Computed values

| crystal | symmetry | case | functional | remark | result |
|---|---|---|---|---|---|
| monoclinic ordered Mg0.125Zn0.875Se0.125Te0.875 | Cm | neutral Te interstitial, 32-atom cell, chemical potentials of the pure elements | PET-OMat-S (machine-learned potential) | - | formation energy 2.28 eV |
| tetragonal Sr5AgZn4 (110) | P4/mmm | d_slab = 10.7 Å | r2SCAN | - | surface formation energy 0.57 J m⁻² |
| stannite Cu2HgSnSe4 | I-42m | Ru substituting for Cu, 1 in 8 | r2SCAN | - | ΔE_sub 2.20 eV |
| monoclinic Cu2CrGaO4 | C2/m | Cu-site Co, on 1 of 8 sublattice sites | PBEsol | - | total spin moment ms of the cell 2 Bohr magnetons; largest local magnetic moment (spin contribution) 2.440 Bohr magnetons |
| rhombohedral Sc13Ag13S2O24 | R-3 | dopant pair: middle | HSE06 | - | theoretical largest Eg near the Fermi energy 3.123 eV; theoretical HOMO-LUMO energy gap ΔEHL 3.123 eV; pair interaction energy E_int (negative values indicate attraction) 1.816 eV |
| trigonal La2Pd6Sn | P-3 | neutral La interstitial, 27-atom supercell | HSE12s | doubtful: the average over energy may be far from the value at the Fermi level itself, and can even change the other way | electronic density of states near the Fermi level (within about 0.4 eV) 0.423 states/eV per atom |
| monoclinic TaSn3S2Se6 | P2/m | sheet, 1L | HSE12s | - | theoretical bandgap energy 0.00 eV |
| Ba2UZnO6 | Fm-3m | neutral U-on-Zn antisite, 40-atom cell | PBEsol | doubtful | largest local magnetic moment (spin contribution) 0.803 Bohr magnetons |
| MoPO4F | C2/c | - | PBEsol | doubtful: the cells may be in different spin or electronic states, so their differences needn't come from the stated change | length of lattice vector a 7.418 angstrom; unit-cell parameter b 7.409 angstrom; lattice parameter c 7.468 angstrom; cell angle beta (conventional cell) 118.2 degrees |
| Cu2SnS3 | - | (010) film, ≈11-Å-thick layer with the outermost S substituted by O, indices in the ordered crystal's lattice basis | HSE06 | - | theoretical direct gap Eg,dir 0.377 eV |
| WRu2Si | - | (110) film, about 8 Å thick (on the ordered crystal's own axes) | optPBE-vdW | - | electronic density of states near the Fermi level (within about 0.2 eV) 0.756 states/eV per atom |
| Mg7ReC12 | P1 | middle pair | r2SCAN+D3(BJ) | doubtful: it includes the strain energy of another functional's geometry | pair interaction energy E_int (negative values indicate attraction) -0.587 eV |
| tetragonal Y2Ni3ZnGe4 | P-4m2 | - | HSE06 | - | electronic density of states near the Fermi level (within about 0.4 eV) 0.296 states/eV per atom |
| orthorhombic Ge3C (010) | Imm2 | d_slab = 11.8 Å | PBEsol | doubtful | electronic density of states near the Fermi level (within about 0.2 eV) 0.382 states/eV per atom |
| orthorhombic HfAs | Cmcm | - | HSE06 | - | electronic density of states near the Fermi level (within about 0.4 eV) 0.329 states/eV per atom |
| TiAl2 | Cmmm | Ag substituting for Al (site 1 of 3), 1 in 24 | HSE03 | - | electronic density of states near the Fermi level (within about 0.4 eV) 0.395 states/eV per atom |
| tetragonal Ga2Se2Te | I41md | Se-site Br, on 1 of 16 sublattice sites | OFR2 | doubtful: it includes the strain energy of another functional's geometry | ΔE_sub 1.16 eV |
| hexagonal CrIr2 (10-10) | P-62m | d_slab = 12.4 Å | TM | - | work function φ 5.01 eV |
| tetragonal USbBi | P4/nmm | Bi-site Ag, on 1 of 8 sublattice sites | PBEsol | - | electronic density of states near the Fermi level (within about 0.4 eV) 2.240 states/eV per atom; total spin moment ms of the cell 0.001 Bohr magnetons; largest local magnetic moment (spin contribution) 1.947 Bohr magnetons |
| rhombohedral PtBi2Se (11-20) | R-3m | d_slab = 4.0 Å | HSE06 | - | electronic density of states near the Fermi level (within about 0.2 eV) 0.215 states/eV per atom |
| orthorhombic Ca2LaIr (100) | Pnma | d_slab = 3.8 Å | HSEsol | - | work function φ 2.65 eV |
| orthorhombic ZrPd2Si2 (010) | Cmc21 | d_slab = 22.4 Å | r2SCAN+D3(BJ)-ATM+SOC | - | work function φ 4.36 eV |
| CrAl2 | - | (001) film, ~12 Å thick | HSE06 | - | electronic density of states near the Fermi level (within about 0.2 eV) 0.357 states/eV per atom; DOS spin polarization near EF -14.65 %; largest local magnetic moment (spin contribution) 3.652 Bohr magnetons |
| BaTlAs | P3m1 | - | HSE06 | - | theoretical direct gap Eg,dir 1.415 eV; hole effective mass (harmonic mean over directions) 0.290 m_e |
| Sr2SnS3 | C2/c | (001) surface, 11.9 Å film | HSEsol | - | IP 3.99 eV |
| trigonal InGa5PSb5 | P3m1 | neutral In on the Ga site (site 3 of 5), 36-atom cell, chemical potentials of the pure elements | r2SCAN+rVV10 | doubtful: it includes the strain energy of another functional's geometry | formation energy 0.21 eV |
| tetragonal TaMo2MnRu2 | I4/mmm | - | optB86b-vdW | - | electronic density of states near the Fermi level (within about 0.4 eV) 1.091 states/eV per atom |
| rhombohedral CdAlAsSe | R3m | Al-site Hg, on 1 of 7 sublattice sites | PBEsol | - | ΔE_sub 2.01 eV |
| trigonal InBi4Te7 | P-3m1 | - | rVV10 | - | electronic density of states near the Fermi level (within about 0.4 eV) 0.249 states/eV per atom; Hill-averaged shear modulus GH 15.75 GPa; polycrystalline Young's modulus (Hill) 41.07 GPa; c11 58.66 GPa; c12 23.79 GPa; c13 26.66 GPa |
| orthorhombic Ga2Te5 | Cmc21 | - | PET-OMat-S+D3(BJ) (machine-learned potential) | - | volume per atom 31.0 Å3/atom |
| tetragonal MoRh (110) | P4/mmm | d_slab = 7.7 Å | PBEsol | - | surface formation energy 3.22 J m⁻² |
| monoclinic RhAsP (100) | P21 | d_slab = 16.2 Å | HSE06 | - | electron affinity (EA) 5.16 eV |